cubic intermetallic BaPt$_4$In in F-43m was studied in LDA (VWN), where its density of states within about 0.2 eV of the Fermi level equals 0.313 states/eV per atom. Within LDA, tetragonal intermetallic V$_5$RhZn$_2$ in P-4m2 (remark: doubtful: it includes the strain energy of another functional's geometry) is found to have a formation energy of -0.14 eV/atom. tetragonal Mn$_4$CP in I422 was studied in PBEsol, where its calculated band gap equals 0.00 eV. TiCu2Pt in P4mm was studied in MS2, where its density of states within about 0.2 eV of the Fermi level equals 0.758 states/eV per atom and its mean Fermi velocity equals 3.225 10⁵ m/s. Within HSE06+D3(BJ), orthorhombic vanadium hafnium tungsten sulfide V$_2$HfWS$_8$ in Pmm2 (on the lattice of V2TiWS8) is found to have a magnetic moment of 0.15 μB/atom. tetragonal lanthanum ruthenium silver carbide La$_2$RuAgC in P4/mmm was studied in PBEsol, where its bulk modulus equals 99 GPa. Within r²SCAN, TiPtZn in P4mm is found to have a resistivity from phonons at 300 K (in the basal plane) of 35.47 μΩ cm, a resistivity from phonons at 300 K (along c) of 52.03 μΩ cm, an electron-phonon coupling constant λ of 0.604 and an electrons' mean free path at 300 K of 3.609 nm. tetragonal intermetallic TiTa$_2$Ru in I4/mmm was studied in GAM, where its formation energy equals -0.31 eV/atom. Mg3Cd2ZnO6 in Amm2 was studied in LDA, where its hole mass (harmonic mean over directions) equals 2.169 m_e. Within PET-OMat-S (machine-learned potential), hexagonal Zn$_2$K$_2$PAs in P-6m2 is found to have a lowest optical phonon at the zone centre (negative if imaginary) of 50.10 cm⁻¹, a mean lattice thermal conductivity at 300 K of 3.110 W/(m K), a lattice thermal conductivity across the c axis at 300 K of 4.125 W/(m K), a lattice thermal conductivity along the c axis at 300 K of 1.079 W/(m K) and a mean lattice thermal conductivity at 300 K with a single isotope of each element of 3.165 W/(m K). Within PET-OMat-S (machine-learned potential), trigonal molybdenum zinc indium fluoride MoZnInF$_6$ in P312 (remark: without LO-TO splitting) is found to have a highest zone-center phonon of 464 cm-1. Within PBEsol, monoclinic CaSrGe$_2$Se$_4$ in P2/m (-2.4% biaxial strain in the (001) plane) is found to have a volume of 24.1 Å³/atom.